Computed values

Formula	Space group	Case	Theory	Remark	Result
Ir4Zn5	I4/mmm	-	r2SCAN meta-GGA	-	calculated Eg 0.0 eV
Ba6NO3F2	C2/m	K atom occupying a Ba lattice site (site 2 of 2), 1 of 18 replaced	DFT (PBEsol)	-	electronic DOS in a window of about ±0.4 eV centered on the Fermi energy 0.158 states/eV per atom
As4O2Se3S	Cm	-	HSE06+D3	-	nearest-neighbor distance averaged over S atoms 2.213 angstrom; nearest-neighbor distance averaged over Se atoms 2.408 angstrom
ScSe2	P-1	sheet, 3-layer slab	r2SCAN meta-GGA	-	conduction band minimum below the vacuum level 4.7 eV
InGaBi2	I-42d	(110) surface, 9.2 Å film	BEEF-vdW	-	valence band maximum below the vacuum level 4.3 eV
IrNi3Ge2	Pmc21	Si substituting for Ge (next to 4 Ir and 5 Ni), 1 in 8	r2SCAN meta-GGA	-	lattice parameter along the a axis 3.756 angstrom; length of lattice vector b 7.177 angstrom; cell length c 5.468 angstrom; average distance from the impurity site to the 9 nearest atoms 2.413 angstrom; per-atom volume change ΔV/V0 -0.824 %
PtCaAs	P-6m2	neutral As monovacancy, 24-atom supercell, referenced to the pure elements	PET-OMAD-S (machine-learned potential)	-	E_f 2.6 eV
CuAu2	I4/mmm	(001) face, t_film = 17.2 Å	DFT-LDA	doubtful: it includes the strain energy of another functional's geometry	surface formation energy 1.2 J m⁻²